First-principles data

Ag$_{12}$Bi$_{3}$Sn [P4/mmm, No. 123] was studied in r2SCAN, where its density of states within about 0.4 eV of the Fermi level equals 0.302 states/eV per atom. Co2Pt2NiAl5 [Amm2] (+1.2% uniaxial strain along [010]) was studied in PBEsol (remark: doubtful), where its largest spin moment on one atom equals 0.263 μB.